First-principles data

tetragonal HfZrN2 in I41/amd, no. 141 by r²SCAN -> cell length a 4.555 angstrom, unit cell dimension c 9.120 angstrom, density 10.45 g cm⁻³, mean nearest-neighbor separation 2.252 angstrom